compound, symmetry, case, method, remark, isotropic ¹⁷⁷Hf hyperfine coupling a [MHz], axial ¹⁷⁷Hf hyperfine coupling b (A∥ = a + 2b) [MHz]
m-HfO2, -, "(La_Hf–Zr_Hf) defect complex, charge +2, spin 3/2, about C1 symmetry, nucleus: Hf with 7 O at 2.00 to 2.30 Å, 7.45 Å from the atom with the most spin", PBEsol on HSE06 geometries, the isotropic part lacks core polarization, -5.18, 0.48
HfZrO4, Pc, "La on Zr's site next to Sr on Hf's site, polar orthorhombic phase, Hf and Zr in alternate (001) planes, charge 0, spin 1/2, about C1 symmetry, nucleus: Hf with 7 O at 2.06 to 2.23 Å, 3.19 Å from the atom with the most spin", DD-PBE0 on HSE06 geometries, the defect's images may have set the spin's place; the isotropic part lacks core polarization, -9.40, -0.40
HfSiO4, I41/amd, "F on O's site next to Y on Hf's site, charge -1, spin 1/2, about Cs symmetry, nucleus: Hf with 7 O at 2.10 to 2.23 Å and 1 F at 2.34 Å, 3.3 Å from the atom with the most spin", r2SCAN on HSE06 geometries, this charge is never the stable one; the isotropic part lacks core polarization, 12.3, 1.10